Calculated properties

| crystal | case | functional | remark | F binding energy (positive if bound) relative to interstitial F 8.9 Å into GaAs, Fermi level at the GaAs VBM [eV] | energy to release F into an interstitial site 8.9 Å into GaAs, Fermi level mid-gap in GaAs [eV] | binding energy (positive if bound) relative to interstitial F 8.9 Å into the GaAs, Fermi level at the CBM of GaAs [eV] |
|---|---|---|---|---|---|---|
| an As dangling bond (backed by two Ga) with added F near the interface of Al2O3 on As-terminated GaAs(001) | 0.7 Å into the GaAs from interface 1, the upper As-terminated (001) face of GaAs against Al2O3 | r2SCAN | one site in one model; the site was built around H, so may be tight; a lower structure may be missing; the passivant doesn't stay bonded at the defect; the defect moves or rebonds away from this site; not checked against measurements | 2.58 | 2.58 | 2.08 |